At the transition-state theory on rev-vdW-DF2//r2SCAN+rVV10 level, the reaction SiH2(NEt2)2 → SiH(NEt2)2* + H* (SiH2(NEt2)2 = bis(diethylamino)silane) at a full inhibitor layer of butanethiol (bound by BuSH → C4H9S* + ½ H2; 6.1 per nm²) on Cu (111), bare (1.48 nm² cell, gas at 10 Pa) (remark: not checked against measurements; a surface atom is drawn up, over an unknown barrier; from a constrained structure, not a true saddle; its electronic state is in doubt; with estimated vibrations) shows a log10 of the first-order rate constant for reaction of the adsorbed species, in s⁻¹, at 250 °C of -21.1.
At the transition-state theory on ωB97M-V//r2SCAN+rVV10 level, the reaction Ru(chd)(CO)2* + H2 → Ru(chd)(CO)(H2)* + CO on amorphous HfO2 (6.7 OH·nm⁻²) following chemisorption of Ru(chd)(CO)3 as Ru(chd)(CO)2* + CO (1.19 nm² cell, gas at 10 Pa) (remark: not checked against measurements; one patch of a glass that a learned potential made; with estimated vibrations) shows a log10 of the first-order rate constant for reaction of the adsorbed species, in s⁻¹, at 250 °C of -1.7.
According to transition-state theory on optB88-vdW//r2SCAN+rVV10, the reaction [C4H9S]* + Mo(MeCp)(CO)2(NO) → MeCp* + [C4H9S]Mo(CO)2(NO) (Mo(MeCp)(CO)2(NO) = dicarbonyl(methylcyclopentadienyl)(nitrosyl)molybdenum) at a full inhibitor layer of butanethiol (bound by BuSH → C4H9S* + ½ H2; 6.1 per nm²), less one molecule per cell, on W (110), bare (1.48 nm² cell, gas at 10 Pa) (remark: not checked against measurements; from a constrained structure, not a true saddle; the reference layer relaxed to a lower form; with estimated vibrations) has a log10 of the first-order rate constant for reaction of the adsorbed species, in s⁻¹, at 250 °C of -23.0.
At the transition-state theory on rev-vdW-DF2//r2SCAN+rVV10 level, the reaction MoCl5 → MoCl4* + Cl* (opening one of the surface's Si-O bonds) on OCH3-terminated α-cristobalite SiO2(101) (4.9 OCH3/nm²) (1.63 nm² cell, gas at 10 Pa) (remark: this method missed its lab check on sticking probabilities; a lower path may exist; with estimated vibrations) shows a log10 of the first-order rate constant for reaction of the adsorbed species, in s⁻¹, at 250 °C of -16.5.
At the transition-state theory on rev-vdW-DF2//r2SCAN+rVV10 level, the reaction Ru(tmm)(CO)3 → Ru(tmm)(CO)2* + CO* (Ru(tmm)(CO)3 = tricarbonyl(trimethylenemethane)ruthenium) at a full inhibitor layer of CF3C2H4SH (bound by CF3C2H4SH → C3H4SF3* + ½ H2; 5.6 per nm²) on bare TiN(100) (1.78 nm² cell, gas at 10 Pa) (remark: not checked against measurements; from a constrained structure, not a true saddle; with estimated vibrations) shows a log10 of the first-order rate constant for reaction of the adsorbed species, in s⁻¹, at 250 °C of -73.0.